DFT (r2SCAN) run on ordered Hf₀.₅Ti₀.₅SiAs (P4mm) finished: unscreened plasma energy of free electrons = 4.71 eV, least unscreened plasma energy over polarisations = 2.47 eV, lowest plasmon = 19.56 eV, sunlight absorbed by an opaque piece = 48 %, daylight through a 10 nm film = 24 %, width of hyperbolic range = 0.00 eV
r²SCAN+rVV10 run on K₃HBr₂ (P-3m1) finished: nearest neighbours (K–H) = 2.97 Å, nearest neighbours (K–Br) = 3.23 Å
DFT (r2SCAN) run on SrGa₂Al₃ (C2/m) (remark: metallic, and in good metals electrons carry most of the heat) finished: bulk over shear modulus = 1.94, longitudinal sound speed = 4.92 km/s, transverse sound speed = 2.72 km/s, mean sound speed = 3.03 km/s, Debye temperature = 328 K, minimum lattice thermal conductivity = 0.76 W/(m K)
DFT (r2SCAN) run on TaCrPt₂ (P4/mmm) finished: quadrupole coupling size (Cr) = 4.37 MHz, highest NQR line (Cr) = 2.18 MHz
DFT (r2SCAN) run on Sc₂Co₃Pt (R-3m) finished: electrons per atom (filled shells, Sc 3d) = 1.9, band centre from the Fermi level (filled shells, Sc 3d) = -2.43 eV, electrons per atom (filled shells, Co 3d) = 7.8, band centre from the Fermi level (filled shells, Co 3d) = -2.49 eV, electrons per atom (filled shells, Pt 5d) = 9.0, band centre from the Fermi level (filled shells, Pt 5d) = -4.20 eV
DFT (r2SCAN) run on Sc₅In₂Si (I4/mcm) finished: states at the Fermi level per eV per atom of its element (Sc 3d) = 1.12, states at the Fermi level per eV per atom of its element (In 5s) = 0.018, states at the Fermi level per eV per atom of its element (In 5p) = 0.32, states at the Fermi level per eV per atom of its element (Si 3p) = 0.11
hybrid DFT (HSE06) run on SrAg3F12 (R-3c) finished: calculated gap of one spin = 3.90 eV
DFT (r2SCAN) run on Na2TiF6 (P321) finished: elastic constant (C11) = 57.1 GPa, elastic constant (C12) = 26.2 GPa, elastic constant (C13) = 28.1 GPa, elastic constant (C33) = 40.3 GPa, elastic constant (C44) = 16.7 GPa, elastic constant (C14) = 0.4 GPa